Simulation summary

According to HSE, SnGe<sub>4</sub>C (Cm) ([001] axis strained uniaxially by -0.5%) has a DOS within ~0.2 eV of E<sub>F</sub> of 0.061 states/eV per atom.